Relaxed structures from a DFT study of Ar at the Σ5 (310)[001] symmetric tilt grain boundary in fcc Cu

They can include metastable forms and reference structures, such as a clean host or a free molecule. Learned potentials proposed many of the starting structures, and made any amorphous part.

A periodic cell (Cu160), relaxed in r2SCAN with the first 24 atoms held:
160
Lattice="7.1513 5.6536 0 -7.1513 5.6536 0 0 0 23.2678" pbc="T T T"
Cu 0.894 0.896 0
Cu -4.469 4.713 0
Cu -0.894 4.713 0
Cu 2.682 4.714 0
Cu -2.682 6.549 0
Cu 0.894 6.549 0
Cu 4.47 6.549 0
Cu -0.894 10.367 0
Cu -2.681 3.13 1.147
Cu 0.894 3.131 1.147
Cu -2.682 8.784 1.147
Cu 0.894 8.784 1.147
Cu -0.894 1.404 1.563
Cu -4.469 7.059 1.563
Cu -0.894 7.058 1.563
Cu 2.682 7.058 1.563
Cu -0.894 1.404 21.704
Cu -4.469 7.059 21.704
Cu -0.894 7.058 21.704
Cu 2.682 7.058 21.704
Cu -2.681 3.13 22.12
Cu 0.894 3.131 22.12
Cu -2.682 8.784 22.12
Cu 0.894 8.784 22.12
Cu -6.248 5.365 2.096
Cu -2.669 5.364 2.102
Cu 0.898 5.363 2.106
Cu 4.472 5.364 2.103
Cu -4.459 3.712 2.699
Cu -0.883 3.707 2.71
Cu 2.687 3.708 2.712
Cu -0.889 9.366 2.704
Cu 0.91 1.973 3.294
Cu -2.669 7.629 3.297
Cu 0.899 7.629 3.293
Cu 4.481 7.63 3.282
Cu -4.446 5.955 3.83
Cu -0.882 5.953 3.84
Cu 2.687 5.955 3.832
Cu 6.278 5.96 3.821
Cu -2.659 4.264 4.398
Cu 0.905 4.262 4.41
Cu 4.483 4.274 4.399
Cu 0.916 9.93 4.38
Cu -0.866 2.573 4.985
Cu 2.706 2.57 4.986
Cu -0.877 8.236 4.978
Cu 2.701 8.237 4.962
Cu 0.935 0.883 5.545
Cu 0.903 6.536 5.55
Cu 4.492 6.552 5.506
Cu -2.657 6.532 5.554
Cu -0.88 4.84 6.119
Cu 2.69 4.843 6.099
Cu -4.425 4.857 6.101
Cu -0.852 10.526 6.078
Cu 0.929 8.84 6.638
Cu 0.931 3.139 6.698
Cu -2.657 3.152 6.684
Cu -2.657 8.82 6.669
Cu -0.876 7.116 7.249
Cu 2.707 7.122 7.211
Cu -0.847 1.469 7.255
Cu -4.411 7.123 7.289
Cu 4.493 5.47 7.699
Cu 0.904 5.398 7.809
Cu -6.171 5.464 7.817
Cu -2.659 5.444 7.862
Cu -0.838 9.447 8.314
Cu -0.881 3.726 8.377
Cu 2.718 3.733 8.41
Cu -4.423 3.771 8.364
Cu 0.942 7.681 8.827
Cu 0.998 2.032 8.999
Cu 4.473 7.619 8.964
Cu -2.62 7.737 8.952
Cu 2.613 6.011 9.512
Cu 6.374 6.04 9.522
Cu -0.863 5.976 9.563
Cu -4.369 6.144 9.712
Cu 4.512 4.586 9.874
Cu 0.943 10.01 10.041
Cu -2.682 4.267 10.116
Cu 0.929 4.263 10.085
Cu -0.679 8.204 10.44
Cu -0.862 2.546 10.502
Cu 2.635 8.196 10.489
Cu -2.912 8.458 11.272
Cu 2.733 4.743 11.6
Cu 4.476 6.65 11.639
Cu -0.987 10.341 11.613
Cu 0.764 0.804 11.652
Cu -4.516 4.691 11.673
Cu -0.84 4.695 11.651
Cu 0.928 6.536 11.673
Cu -2.674 6.257 11.917
Cu 2.422 2.403 12.63
Cu -0.852 2.47 12.802
Cu -0.925 8.083 12.76
Cu 2.654 8.119 12.792
Cu -2.685 4.134 13.218
Cu 0.91 4.234 13.211
Cu 0.831 9.826 13.193
Cu 4.422 4.208 13.272
Cu 6.231 5.887 13.743
Cu -4.54 5.881 13.756
Cu -0.906 5.878 13.774
Cu 2.664 5.905 13.75
Cu -2.773 7.552 14.269
Cu 0.864 7.557 14.345
Cu 4.463 7.55 14.342
Cu 0.862 1.899 14.394
Cu -4.499 3.641 14.931
Cu -0.902 3.646 14.947
Cu 2.642 3.623 14.904
Cu -0.928 9.282 14.924
Cu -6.292 5.31 15.477
Cu -2.712 5.328 15.461
Cu 0.881 5.332 15.484
Cu 4.445 5.325 15.485
Cu -0.92 1.363 16.048
Cu -4.491 7.012 16.041
Cu -0.936 7.023 16.018
Cu 2.666 7.025 16.035
Cu -2.699 3.072 16.61
Cu 0.88 3.072 16.627
Cu -2.713 8.711 16.589
Cu 0.869 8.715 16.611
Cu -4.49 4.768 17.179
Cu -0.915 4.778 17.18
Cu 2.666 4.769 17.176
Cu -0.919 10.417 17.18
Cu 0.875 0.806 17.735
Cu -2.701 6.46 17.733
Cu 0.874 6.466 17.731
Cu 4.451 6.465 17.739
Cu -0.91 2.517 18.303
Cu 2.669 2.511 18.302
Cu -0.917 8.162 18.293
Cu 2.667 8.167 18.298
Cu -2.695 4.217 18.879
Cu 0.882 4.22 18.881
Cu 4.455 4.213 18.874
Cu 0.878 9.867 18.876
Cu -4.483 5.911 19.442
Cu -0.906 5.913 19.443
Cu 2.669 5.913 19.44
Cu 6.244 5.912 19.442
Cu 0.884 1.94 19.979
Cu -2.691 7.591 19.98
Cu 0.884 7.594 19.978
Cu 4.461 7.595 19.981
Cu -4.477 3.683 20.561
Cu -0.9 3.685 20.563
Cu 2.676 3.684 20.562
Cu -0.901 9.335 20.56
Cu -6.264 5.35 21.168
Cu -2.688 5.35 21.17
Cu 0.89 5.351 21.17
Cu 4.464 5.351 21.166

A periodic cell (ArCu159), relaxed in r2SCAN with the first 24 atoms held:
160
Lattice="7.1513 5.6536 0 -7.1513 5.6536 0 0 0 23.2678" pbc="T T T"
Cu 0.894 0.896 0
Cu -4.469 4.713 0
Cu -0.894 4.713 0
Cu 2.682 4.714 0
Cu -2.682 6.549 0
Cu 0.894 6.549 0
Cu 4.47 6.549 0
Cu -0.894 10.367 0
Cu -2.681 3.13 1.147
Cu 0.894 3.131 1.147
Cu -2.682 8.784 1.147
Cu 0.894 8.784 1.147
Cu -0.894 1.404 1.563
Cu -4.469 7.059 1.563
Cu -0.894 7.058 1.563
Cu 2.682 7.058 1.563
Cu -0.894 1.404 21.704
Cu -4.469 7.059 21.704
Cu -0.894 7.058 21.704
Cu 2.682 7.058 21.704
Cu -2.681 3.13 22.12
Cu 0.894 3.131 22.12
Cu -2.682 8.784 22.12
Cu 0.894 8.784 22.12
Cu -6.258 5.356 2.087
Cu -2.681 5.356 2.086
Cu 0.893 5.357 2.086
Cu 4.47 5.355 2.087
Cu -4.471 3.696 2.689
Cu -0.893 3.699 2.682
Cu 2.683 3.696 2.692
Cu -0.894 9.348 2.692
Cu 0.898 1.952 3.267
Cu -2.678 7.604 3.278
Cu 0.89 7.603 3.278
Cu 4.466 7.605 3.266
Cu -4.462 5.927 3.803
Cu -0.893 5.924 3.815
Cu 2.676 5.927 3.805
Cu 6.259 5.928 3.803
Cu -2.679 4.231 4.362
Cu 0.892 4.232 4.364
Cu 4.47 4.237 4.365
Cu 0.897 9.891 4.365
Cu -0.891 2.54 4.922
Cu 2.687 2.533 4.941
Cu 2.679 8.187 4.941
Cu -0.892 8.189 4.95
Cu 0.906 0.84 5.489
Cu -2.678 6.479 5.514
Cu 0.89 6.478 5.516
Cu 4.461 6.494 5.488
Cu -4.457 4.798 6.049
Cu 2.673 4.799 6.049
Cu -0.891 10.461 6.05
Cu -0.893 4.779 6.069
Cu -2.685 3.092 6.623
Cu 0.901 3.092 6.623
Cu -2.683 8.752 6.615
Cu 0.897 8.752 6.614
Cu -0.891 1.443 7.141
Cu -0.892 7.025 7.192
Cu -4.457 7.052 7.207
Cu 2.674 7.054 7.204
Cu -6.232 5.388 7.713
Cu 4.448 5.387 7.712
Cu -2.682 5.338 7.783
Cu 0.898 5.337 7.783
Cu -4.447 3.682 8.279
Cu -0.89 3.662 8.322
Cu 2.665 3.678 8.28
Cu -0.892 9.31 8.271
Cu 0.926 1.966 8.934
Cu -2.655 7.563 8.862
Cu 0.872 7.563 8.859
Cu 4.441 7.621 8.934
Cu 6.257 5.992 9.263
Cu -0.889 5.856 9.486
Cu -4.475 5.958 9.523
Cu 2.691 5.957 9.52
Cu 4.457 4.209 9.85
Cu 0.913 9.865 9.852
Cu -2.727 4.237 10.103
Cu 0.946 4.236 10.101
Cu -0.891 2.538 10.471
Cu 2.815 2.569 10.465
Cu -0.891 8.037 10.454
Cu 2.555 8.224 10.462
Cu 1.102 1.341 11.642
Cu -4.6 4.795 11.634
Cu -0.89 4.758 11.632
Cu 2.82 4.794 11.629
Ar 6.262 5.048 11.63
Cu -2.701 6.548 11.633
Cu 0.921 6.546 11.636
Cu 4.268 6.988 11.627
Cu -0.89 2.541 12.799
Cu 2.821 2.572 12.805
Cu -0.888 8.038 12.812
Cu 2.556 8.228 12.802
Cu -2.726 4.241 13.163
Cu 0.949 4.236 13.16
Cu 4.46 4.215 13.414
Cu 0.914 9.868 13.417
Cu -4.47 5.959 13.746
Cu 2.692 5.958 13.742
Cu -0.889 5.856 13.778
Cu 6.264 5.995 14.001
Cu 0.931 1.968 14.331
Cu 4.443 7.624 14.334
Cu -2.651 7.565 14.406
Cu 0.876 7.566 14.403
Cu -0.89 3.664 14.947
Cu -4.446 3.683 14.987
Cu 2.667 3.681 14.987
Cu -0.891 9.312 14.994
Cu -2.679 5.339 15.483
Cu 0.9 5.34 15.482
Cu -6.231 5.39 15.555
Cu 4.451 5.389 15.552
Cu -0.892 1.447 16.125
Cu -0.888 7.027 16.074
Cu -4.455 7.054 16.061
Cu 2.676 7.053 16.059
Cu -2.683 3.095 16.643
Cu 0.902 3.093 16.642
Cu -2.68 8.754 16.652
Cu 0.9 8.754 16.652
Cu -4.457 4.8 17.218
Cu -0.892 4.782 17.198
Cu 2.675 4.8 17.219
Cu -0.891 10.461 17.216
Cu 0.907 0.841 17.777
Cu -2.674 6.481 17.75
Cu 0.895 6.481 17.752
Cu 4.463 6.495 17.776
Cu -0.891 2.542 18.345
Cu 2.687 2.535 18.327
Cu -0.89 8.191 18.317
Cu 2.68 8.187 18.324
Cu -2.678 4.234 18.904
Cu 0.894 4.234 18.903
Cu 4.47 4.237 18.901
Cu 0.897 9.891 18.902
Cu -4.462 5.929 19.464
Cu -0.892 5.926 19.452
Cu 2.677 5.928 19.463
Cu 6.258 5.929 19.463
Cu 0.898 1.953 19.999
Cu -2.676 7.604 19.988
Cu 0.892 7.605 19.989
Cu 4.468 7.606 20
Cu -4.47 3.696 20.577
Cu -0.893 3.701 20.585
Cu 2.683 3.696 20.578
Cu -0.894 9.349 20.575
Cu -6.257 5.357 21.179
Cu -2.679 5.357 21.181
Cu 0.895 5.358 21.18
Cu 4.47 5.356 21.179

A periodic cell (ArCu159), relaxed in r2SCAN with the first 24 atoms held:
160
Lattice="7.1513 5.6536 0 -7.1513 5.6536 0 0 0 23.2678" pbc="T T T"
Cu 0.894 0.896 0
Cu -4.469 4.713 0
Cu -0.894 4.713 0
Cu 2.682 4.714 0
Cu -2.682 6.549 0
Cu 0.894 6.549 0
Cu 4.47 6.549 0
Cu -0.894 10.367 0
Cu -2.681 3.13 1.147
Cu 0.894 3.131 1.147
Cu -2.682 8.784 1.147
Cu 0.894 8.784 1.147
Cu -0.894 1.404 1.563
Cu -4.469 7.059 1.563
Cu -0.894 7.058 1.563
Cu 2.682 7.058 1.563
Cu -0.894 1.404 21.704
Cu -4.469 7.059 21.704
Cu -0.894 7.058 21.704
Cu 2.682 7.058 21.704
Cu -2.681 3.13 22.12
Cu 0.894 3.131 22.12
Cu -2.682 8.784 22.12
Cu 0.894 8.784 22.12
Cu -6.257 5.345 2.082
Cu -2.681 5.345 2.083
Cu 0.893 5.345 2.083
Cu 4.47 5.343 2.086
Cu -4.47 3.677 2.686
Cu -0.893 3.676 2.689
Cu 2.682 3.675 2.692
Cu -0.893 9.329 2.691
Cu 0.897 1.924 3.27
Cu -2.682 7.577 3.271
Cu 0.891 7.577 3.269
Cu 4.471 7.576 3.257
Cu -4.467 5.893 3.804
Cu -0.895 5.893 3.807
Cu 2.677 5.89 3.805
Cu 6.265 5.891 3.805
Cu -2.681 4.192 4.356
Cu 0.891 4.196 4.36
Cu 4.471 4.188 4.364
Cu 0.899 9.849 4.358
Cu -0.899 2.484 4.924
Cu 2.688 2.488 4.94
Cu -0.897 8.142 4.939
Cu 2.691 8.137 4.923
Cu 0.901 0.776 5.503
Cu -2.682 6.431 5.499
Cu 0.887 6.431 5.5
Cu 4.471 6.432 5.47
Cu -4.455 4.727 6.056
Cu -0.908 4.728 6.056
Cu 2.681 4.732 6.052
Cu -0.889 10.385 6.052
Cu -2.681 3.016 6.614
Cu 0.87 3.026 6.582
Cu -2.681 8.687 6.645
Cu 0.92 8.682 6.581
Cu -0.908 1.326 7.168
Cu -4.45 6.975 7.186
Cu -0.91 6.977 7.183
Cu 2.701 6.983 7.165
Cu -6.228 5.26 7.732
Cu 0.866 5.26 7.726
Cu 4.47 5.299 7.709
Cu -2.679 5.24 7.755
Cu -4.438 3.566 8.328
Cu -0.921 3.563 8.324
Cu 2.644 3.574 8.267
Cu -0.851 9.229 8.271
Cu 0.898 1.882 8.795
Cu 0.898 7.537 8.793
Cu -2.68 7.447 8.895
Cu 4.471 7.489 8.931
Cu -4.454 5.8 9.433
Cu -0.904 5.795 9.425
Cu 2.562 5.886 9.379
Cu 6.381 5.89 9.385
Cu 0.896 4.114 10.005
Cu 0.895 9.769 10.016
Cu -2.678 4.119 10.123
Cu 2.513 2.263 10.49
Cu -0.857 2.378 10.512
Ar 4.475 4.14 10.456
Cu -0.715 7.904 10.492
Cu 2.649 8.027 10.512
Cu -4.527 4.792 11.605
Cu -0.823 4.794 11.602
Cu 2.481 4.981 11.671
Cu -2.677 6.571 11.691
Cu -0.686 10.646 11.677
Cu 4.477 6.82 11.941
Cu 0.947 1.068 11.953
Cu 0.858 6.723 11.958
Cu -0.865 2.642 12.821
Cu 2.704 2.683 12.787
Cu -0.904 8.34 12.784
Cu 2.666 8.299 12.821
Cu -2.674 4.326 13.176
Cu 0.88 4.329 13.297
Cu 4.476 4.414 13.31
Cu 0.919 9.987 13.296
Cu -4.431 6.043 13.726
Cu -0.92 6.043 13.725
Cu 2.683 6.058 13.809
Cu 6.268 6.059 13.814
Cu -2.675 7.715 14.342
Cu 0.924 2.046 14.392
Cu 0.877 7.702 14.39
Cu 4.474 7.712 14.394
Cu -4.45 3.781 14.966
Cu -0.904 3.781 14.966
Cu 2.694 3.783 14.97
Cu -0.896 9.438 14.97
Cu -6.234 5.456 15.507
Cu -2.676 5.452 15.469
Cu 0.882 5.457 15.506
Cu 4.474 5.472 15.537
Cu -4.447 7.133 16.047
Cu -0.905 7.133 16.047
Cu -0.882 1.49 16.075
Cu 2.678 7.143 16.073
Cu -2.678 3.176 16.647
Cu 0.903 3.177 16.635
Cu -2.676 8.827 16.636
Cu 0.894 8.83 16.634
Cu -4.459 4.867 17.203
Cu -0.897 4.866 17.203
Cu 2.68 4.873 17.204
Cu -0.886 10.526 17.205
Cu -2.677 6.545 17.746
Cu 0.907 0.898 17.752
Cu 0.887 6.55 17.752
Cu 4.473 6.555 17.767
Cu -0.887 2.592 18.325
Cu 2.687 2.589 18.316
Cu -0.893 8.244 18.316
Cu 2.679 8.246 18.324
Cu -2.679 4.28 18.902
Cu 0.895 4.281 18.896
Cu 4.472 4.282 18.895
Cu 0.896 9.936 18.896
Cu -4.466 5.964 19.454
Cu -0.894 5.964 19.454
Cu 2.679 5.965 19.455
Cu 6.262 5.965 19.455
Cu 0.898 1.982 19.989
Cu -2.679 7.635 19.986
Cu 0.893 7.635 19.989
Cu 4.471 7.636 19.991
Cu -4.47 3.72 20.581
Cu -0.892 3.721 20.582
Cu 2.683 3.719 20.578
Cu -0.894 9.373 20.578
Cu -6.256 5.369 21.177
Cu -2.68 5.369 21.178
Cu 0.895 5.369 21.177
Cu 4.47 5.369 21.175

A slab (ArCu160), relaxed in r2SCAN with the first 24 atoms held:
161
Lattice="7.1513 5.6536 0 -7.1513 5.6536 0 0 0 35.08" pbc="T T F"
Cu -0.896 1.426 16.55
Cu -4.472 7.081 16.55
Cu -0.896 7.08 16.55
Cu 2.679 7.08 16.55
Cu -2.684 3.153 16.962
Cu 0.891 3.153 16.962
Cu -2.684 8.807 16.962
Cu 0.891 8.807 16.962
Cu 0.891 0.918 18.105
Cu -4.472 4.739 18.09
Cu -0.896 4.739 18.09
Cu 2.679 4.74 18.09
Cu -2.684 6.572 18.105
Cu 0.891 6.572 18.105
Cu 4.467 6.572 18.105
Cu -0.896 10.393 18.09
Cu -2.684 3.146 19.253
Cu 0.891 3.147 19.253
Cu -2.684 8.8 19.253
Cu 0.891 8.8 19.253
Cu -0.896 1.416 19.671
Cu -4.472 7.071 19.671
Cu -0.896 7.07 19.671
Cu 2.679 7.07 19.671
Ar -2.422 8.3 3.62
Cu -4.465 4.872 6.497
Cu -0.889 4.872 6.497
Cu 2.686 4.872 6.497
Cu -0.889 10.526 6.497
Cu 0.899 0.872 7
Cu -2.677 6.525 7
Cu 0.899 6.526 7
Cu 4.474 6.526 7
Cu -0.889 2.559 7.477
Cu 2.686 2.559 7.478
Cu -0.888 8.213 7.479
Cu 2.686 8.213 7.477
Cu -2.677 4.225 8.012
Cu 0.899 4.225 8.012
Cu 4.474 4.226 8.014
Cu 0.899 9.879 8.012
Cu -4.466 5.98 8.636
Cu -0.89 5.98 8.636
Cu 2.686 5.98 8.636
Cu 6.261 5.98 8.635
Cu 0.897 2.026 9.193
Cu -2.678 7.68 9.193
Cu 0.898 7.68 9.194
Cu 4.473 7.68 9.193
Cu -4.467 3.709 9.75
Cu -0.891 3.709 9.75
Cu 2.684 3.709 9.751
Cu -0.891 9.362 9.751
Cu -6.255 5.392 10.312
Cu -2.679 5.391 10.312
Cu 0.896 5.391 10.312
Cu 4.472 5.392 10.313
Cu -0.891 1.435 10.884
Cu -4.467 7.089 10.884
Cu -0.891 7.089 10.884
Cu 2.685 7.088 10.884
Cu -2.68 3.131 11.454
Cu 0.896 3.131 11.454
Cu -2.68 8.785 11.454
Cu 0.896 8.785 11.454
Cu -4.468 4.826 12.018
Cu -0.892 4.826 12.018
Cu 2.684 4.826 12.018
Cu -0.892 10.48 12.018
Cu 0.895 0.861 12.579
Cu -2.68 6.515 12.579
Cu 0.895 6.515 12.579
Cu 4.471 6.515 12.579
Cu -0.893 2.561 13.145
Cu 2.683 2.561 13.145
Cu -0.893 8.215 13.145
Cu 2.683 8.215 13.145
Cu -2.682 4.26 13.718
Cu 0.893 4.26 13.718
Cu 4.469 4.26 13.718
Cu 0.893 9.914 13.718
Cu -4.471 5.954 14.285
Cu -0.895 5.953 14.285
Cu 2.68 5.954 14.285
Cu 6.256 5.954 14.285
Cu 0.892 1.977 14.824
Cu -2.683 7.63 14.825
Cu 0.892 7.63 14.825
Cu 4.468 7.63 14.825
Cu -4.472 3.717 15.403
Cu -0.896 3.717 15.403
Cu 2.68 3.717 15.404
Cu -0.896 9.371 15.403
Cu -6.259 5.379 16.005
Cu -2.683 5.379 16.006
Cu 0.892 5.379 16.006
Cu 4.468 5.379 16.005
Cu -6.26 5.373 20.2
Cu -2.685 5.373 20.199
Cu 0.891 5.373 20.2
Cu 4.467 5.373 20.199
Cu -4.472 3.713 20.801
Cu -0.897 3.713 20.801
Cu 2.679 3.713 20.801
Cu -0.896 9.366 20.801
Cu 0.892 1.97 21.392
Cu -2.683 7.623 21.392
Cu 0.892 7.623 21.393
Cu 4.468 7.623 21.393
Cu -4.47 5.944 21.931
Cu -0.894 5.944 21.932
Cu 2.682 5.944 21.932
Cu 6.257 5.944 21.932
Cu -2.682 4.255 22.488
Cu 0.894 4.255 22.488
Cu 4.47 4.255 22.488
Cu 0.894 9.909 22.488
Cu -0.894 2.56 23.066
Cu 2.682 2.56 23.066
Cu -0.894 8.214 23.066
Cu 2.682 8.214 23.066
Cu 0.894 0.859 23.636
Cu -2.682 6.513 23.636
Cu 0.894 6.513 23.636
Cu 4.469 6.513 23.636
Cu -4.47 4.822 24.195
Cu -0.895 4.822 24.195
Cu 2.681 4.822 24.195
Cu -0.894 10.475 24.195
Cu -2.682 3.127 24.762
Cu 0.894 3.127 24.762
Cu -2.682 8.78 24.762
Cu 0.894 8.78 24.762
Cu -0.894 1.441 25.332
Cu -4.469 7.095 25.332
Cu -0.893 7.095 25.332
Cu 2.682 7.094 25.332
Cu -6.257 5.412 25.892
Cu -2.682 5.412 25.892
Cu 0.894 5.412 25.892
Cu 4.47 5.412 25.892
Cu -4.468 3.712 26.442
Cu -0.892 3.712 26.442
Cu 2.683 3.712 26.442
Cu -0.892 9.366 26.442
Cu 0.897 1.958 27.066
Cu -2.679 7.611 27.066
Cu 0.897 7.611 27.066
Cu 4.472 7.611 27.066
Cu -4.468 5.944 27.606
Cu -0.892 5.944 27.606
Cu 2.683 5.944 27.606
Cu 6.259 5.944 27.606
Cu -2.679 4.256 28.079
Cu 0.897 4.256 28.079
Cu 4.472 4.256 28.079
Cu 0.897 9.91 28.079
Cu -0.892 2.603 28.58
Cu 2.684 2.603 28.58
Cu -0.892 8.257 28.58
Cu 2.684 8.257 28.58

A slab (ArCu160), relaxed in r2SCAN with the first 24 atoms held:
161
Lattice="7.1513 5.6536 0 -7.1513 5.6536 0 0 0 35.08" pbc="T T F"
Cu -0.896 1.426 16.55
Cu -4.472 7.081 16.55
Cu -0.896 7.08 16.55
Cu 2.679 7.08 16.55
Cu -2.684 3.153 16.962
Cu 0.891 3.153 16.962
Cu -2.684 8.807 16.962
Cu 0.891 8.807 16.962
Cu 0.891 0.918 18.105
Cu -4.472 4.739 18.09
Cu -0.896 4.739 18.09
Cu 2.679 4.74 18.09
Cu -2.684 6.572 18.105
Cu 0.891 6.572 18.105
Cu 4.467 6.572 18.105
Cu -0.896 10.393 18.09
Cu -2.684 3.146 19.253
Cu 0.891 3.147 19.253
Cu -2.684 8.8 19.253
Cu 0.891 8.8 19.253
Cu -0.896 1.416 19.671
Cu -4.472 7.071 19.671
Cu -0.896 7.07 19.671
Cu 2.679 7.07 19.671
Cu -4.465 4.874 6.497
Cu -0.89 4.874 6.497
Cu 2.686 4.874 6.497
Cu -0.89 10.527 6.497
Cu 0.898 0.874 7.001
Cu -2.677 6.527 7.001
Cu 0.898 6.527 7.001
Cu 4.474 6.527 7.001
Cu -0.89 2.56 7.477
Cu 2.686 2.561 7.477
Cu -0.889 8.214 7.477
Cu 2.686 8.214 7.477
Cu -2.677 4.227 8.012
Cu 0.898 4.227 8.012
Cu 4.474 4.227 8.012
Cu 0.898 9.88 8.012
Cu -4.466 5.981 8.636
Cu -0.89 5.981 8.636
Cu 2.685 5.981 8.636
Cu 6.261 5.981 8.636
Cu 0.897 2.028 9.193
Cu -2.679 7.681 9.193
Cu 0.897 7.681 9.193
Cu 4.473 7.681 9.193
Cu -4.467 3.71 9.75
Cu -0.891 3.71 9.75
Cu 2.684 3.71 9.75
Cu -0.891 9.363 9.75
Cu -6.255 5.393 10.312
Cu -2.68 5.393 10.312
Cu 0.896 5.393 10.312
Cu 4.472 5.393 10.312
Cu -0.892 1.436 10.884
Cu -4.467 7.09 10.884
Cu -0.891 7.09 10.884
Cu 2.684 7.09 10.884
Cu -2.68 3.132 11.454
Cu 0.896 3.132 11.454
Cu -2.68 8.786 11.454
Cu 0.896 8.786 11.454
Cu -4.468 4.827 12.017
Cu -0.892 4.827 12.017
Cu 2.684 4.827 12.017
Cu -0.892 10.481 12.017
Cu 0.895 0.862 12.578
Cu -2.681 6.516 12.578
Cu 0.895 6.516 12.578
Cu 4.471 6.516 12.578
Cu -0.893 2.562 13.145
Cu 2.683 2.562 13.145
Cu -0.893 8.216 13.145
Cu 2.682 8.216 13.145
Cu -2.682 4.261 13.718
Cu 0.893 4.261 13.718
Cu 4.469 4.261 13.718
Cu 0.893 9.915 13.718
Cu -4.471 5.954 14.285
Cu -0.895 5.954 14.285
Cu 2.68 5.954 14.285
Cu 6.256 5.954 14.285
Cu 0.892 1.977 14.824
Cu -2.683 7.631 14.825
Cu 0.892 7.631 14.824
Cu 4.468 7.631 14.825
Cu -4.472 3.718 15.404
Cu -0.896 3.718 15.403
Cu 2.679 3.718 15.404
Cu -0.896 9.371 15.403
Cu -6.259 5.379 16.005
Cu -2.684 5.379 16.005
Cu 0.892 5.379 16.005
Cu 4.468 5.379 16.005
Cu -6.26 5.373 20.199
Cu -2.685 5.373 20.199
Cu 0.891 5.373 20.2
Cu 4.467 5.373 20.199
Cu -4.472 3.712 20.801
Cu -0.897 3.713 20.801
Cu 2.679 3.713 20.801
Cu -0.896 9.366 20.801
Cu 0.892 1.97 21.393
Cu -2.683 7.623 21.392
Cu 0.892 7.623 21.393
Cu 4.468 7.623 21.392
Cu -4.47 5.944 21.931
Cu -0.894 5.944 21.932
Cu 2.682 5.944 21.932
Cu 6.257 5.944 21.931
Cu -2.682 4.255 22.488
Cu 0.894 4.255 22.487
Cu 4.47 4.255 22.488
Cu 0.894 9.909 22.488
Cu -0.894 2.56 23.066
Cu 2.682 2.56 23.066
Cu -0.894 8.213 23.066
Cu 2.682 8.213 23.066
Cu 0.894 0.859 23.637
Cu -2.682 6.512 23.636
Cu 0.894 6.512 23.636
Cu 4.469 6.512 23.636
Cu -4.47 4.821 24.195
Cu -0.894 4.821 24.195
Cu 2.681 4.821 24.195
Cu -0.894 10.475 24.195
Cu -2.682 3.126 24.762
Cu 0.893 3.126 24.761
Cu -2.682 8.78 24.762
Cu 0.893 8.78 24.761
Cu -0.894 1.44 25.331
Cu -4.469 7.094 25.331
Cu -0.893 7.094 25.332
Cu 2.682 7.094 25.332
Cu -6.257 5.411 25.892
Cu -2.681 5.411 25.891
Cu 0.894 5.411 25.892
Cu 4.469 5.411 25.891
Cu -4.468 3.711 26.442
Cu -0.892 3.711 26.442
Cu 2.683 3.711 26.442
Cu -0.892 9.365 26.442
Cu 0.897 1.957 27.066
Cu -2.679 7.61 27.066
Cu 0.897 7.61 27.067
Cu 4.472 7.611 27.066
Cu -4.467 5.944 27.604
Cu -0.892 5.943 27.606
Cu 2.684 5.943 27.606
Cu 6.258 5.944 27.604
Cu -2.679 4.255 28.079
Cu 0.897 4.255 28.079
Cu 4.472 4.255 28.079
Cu 0.896 9.909 28.079
Cu -0.892 2.602 28.58
Cu 2.684 2.602 28.58
Cu -0.892 8.255 28.58
Cu 2.684 8.255 28.58
Ar -6.304 5.656 31.451
